Computed values

When LiMo$_{2}$O$_{4}$ in Imma is calculated with r²SCAN+U, by a search for non-collinear orders, the net moment μ$_{net}$ with unconstrained spin directions is 0.00 μB per formula unit. We ran r²SCAN, by a search for non-collinear orders on YMn2Si2 in I4/mmm and found that its net moment μ$_{net}$ with unconstrained spin directions is 0.00 μB per formula unit.